According to optPBE-vdW, WTiMo2Te8 in Imm2 (-1.2% uniaxial strain along [010]) has a D(E) averaged from about 0.4 eV below to about 0.4 eV above EF of 0.431 states/eV per atom.